First-principles data

| Crystal | Symmetry | System | Functional | Remark | Result |
|---|---|---|---|---|---|
| Pb<sub>6</sub>Se<sub>5</sub> | C2/m | - | MN15-L | - | D(E) averaged from about 0.4 eV below to about 0.4 eV above E<sub>F</sub> 0.207 states/eV per atom |
| Ni<sub>12</sub>AlSb<sub>3</sub> | P4/mmm | using the Ni<sub>12</sub>AlAs<sub>3</sub> cell parameters | MS-PBEl | - | D(E) averaged from about 0.4 eV below to about 0.4 eV above E<sub>F</sub> 0.617 states/eV per atom |
| NbW<sub>3</sub>S<sub>4</sub>Se<sub>4</sub> | Imm2 | - | HSE06+D3(BJ) | - | D(E) averaged from about 0.4 eV below to about 0.4 eV above E<sub>F</sub> 0.208 states/eV per atom |
| PtBiS | P2<sub>1</sub>3 | - | HSE06 hybrid DFT | - | D(E) averaged from about 0.4 eV below to about 0.4 eV above E<sub>F</sub> 0.358 states/eV per atom; G<sub>VRH</sub> 37.52 GPa; Hill-averaged Young's modulus 100.9 GPa; second-order elastic constant C<sub>11</sub> 168.8 GPa; second-order elastic constant C<sub>12</sub> 77.29 GPa; second-order elastic constant C<sub>44</sub> 32.86 GPa |
| Pt<sub>5</sub>Ni<sub>3</sub> | Cmmm | AFM, alternating (100) planes | r2SCAN meta-GGA | - | D(E) averaged from about 0.4 eV below to about 0.4 eV above E<sub>F</sub> 1.382 states/eV per atom; highest spin moment of any atom 0.859 μB |
| Ni<sub>12</sub>AlP<sub>3</sub> | P4/mmm | +0.8% equibiaxial strain in (100) | DFT (PBEsol) | - | D(E) averaged from about 0.4 eV below to about 0.4 eV above E<sub>F</sub> 0.755 states/eV per atom; elastic strain energy 1.250 meV/atom; mean in-plane stress (negative in compression) 2.334 GPa |
| Ti<sub>2</sub>Al<sub>3</sub>Co<sub>3</sub> | R-3m | - | r2SCAN meta-GGA | doubtful: the average over energy may be far from the value at the Fermi level itself, and can even change the other way | D(E) averaged from about 0.4 eV below to about 0.4 eV above E<sub>F</sub> 0.617 states/eV per atom |
| Hf<sub>4</sub>PtSe<sub>6</sub>Te<sub>4</sub> | P3m1 | - | OFR2 | - | D(E) averaged from about 0.4 eV below to about 0.4 eV above E<sub>F</sub> 0.187 states/eV per atom |
| Cu<sub>2</sub>NiSiSe<sub>4</sub> | Pmn2<sub>1</sub> | - | r2SCAN meta-GGA | - | D(E) averaged from about 0.4 eV below to about 0.4 eV above E<sub>F</sub> 0.416 states/eV per atom; spin polarization P close to the Fermi level -34.79 %; highest spin moment of any atom 1.059 μB |
| InPtSi | Pnma | - | DFT (PBEsol) | - | D(E) averaged from about 0.4 eV below to about 0.4 eV above E<sub>F</sub> 0.297 states/eV per atom |
| Mg8Ag6AlIn | I4/mmm | - | DFT (PBEsol) | - | D(E) averaged from about 0.4 eV below to about 0.4 eV above E<sub>F</sub> 0.296 states/eV per atom |
| ZrMn2Pd9 | P4/mmm | +2.4% uniaxial strain along [100], other dimensions held | r2SCAN meta-GGA | - | D(E) averaged from about 0.4 eV below to about 0.4 eV above E<sub>F</sub> 0.641 states/eV per atom; spin polarization P close to the Fermi level -9.27 %; highest spin moment of any atom 4.231 μB |
| W<sub>2</sub>MoCo<sub>2</sub>Ni<sub>7</sub> | C2/m | - | r2SCAN+SOC | - | D(E) averaged from about 0.4 eV below to about 0.4 eV above E<sub>F</sub> 0.921 states/eV per atom |
| Ti<sub>3</sub>W<sub>3</sub>Al<sub>2</sub>C<sub>4</sub> | P3m1 | +0.8% uniaxial deformation along [0001] | LAK | - | D(E) averaged from about 0.4 eV below to about 0.4 eV above E<sub>F</sub> 0.371 states/eV per atom |
| MnPd<sub>11</sub> | Immm | (001) in-plane biaxial strain of +1.6%, no out-of-plane cell relaxation | DFT (PBEsol) | not the ground state | D(E) averaged from about 0.4 eV below to about 0.4 eV above E<sub>F</sub> 1.497 states/eV per atom; spin polarization P close to the Fermi level 6.80 %; highest spin moment of any atom 3.962 μB; elastic strain energy 9.106 meV/atom; mean in-plane stress (negative in compression) 5.957 GPa |
| Li<sub>7</sub>Mg<sub>5</sub>Ni<sub>4</sub>Ag<sub>2</sub> | Cm | (001) in-plane biaxial strain of +1%, no out-of-plane cell relaxation | r2SCAN meta-GGA | - | D(E) averaged from about 0.4 eV below to about 0.4 eV above E<sub>F</sub> 0.401 states/eV per atom; elastic strain energy 1.135 meV/atom; mean in-plane stress (negative in compression) 1.169 GPa |